At the r2SCANh level, Li2CdSiTe4 in I-42m, No. 121 shows a computed band gap of 2.1 eV. According to MACE-MPA-0 (machine-learned potential), Ni3Pt2Co2 in R3m, No. 160 has a bulk modulus of 209 GPa.